beta-Nb2C in P-31m, (11-22) surface by DFT (r2SCAN) -> γ_surf 2.92 J m⁻²
Cr3W2O15 in I-4, (110) surface, no spin by DFT (r2SCAN) -> γ_surf 0.26 J m⁻²
BeB2C2(100) surface in Pnnm, #58 by DFT (r2SCAN) -> γ_surf 0.14 J m⁻²
ScNi4P2(0001) surface in R-3m, #166, non-spin-polarized by DFT (r2SCAN) -> γ_surf 1.46 J m⁻²